DFT results

When an Al atom (in CH3AlCl; bonded to C and Cl, and to 3 O of the surface) of the adsorbed product of the step O-H* + AlMe2Cl → O-AlMeCl* + CH4 on hydroxylated α-Al₂O₃(0001) slab carrying 15.3 bridging OH groups per square nanometer of surface (coverage 0.73 per nm²) is calculated with r2SCAN+rVV10 (remark: the product may have lower forms), the Al-C bond distance is 2.00 Å, the Al-Cl bond distance is 2.38 Å, the smallest r(Al–O) to a substrate atom is 1.74 Å, the Al-O bond length to surface (max) is 2.06 Å and the perpendicular height above the outermost heavy atom of the adsorbate-free substrate is 1.0 Å.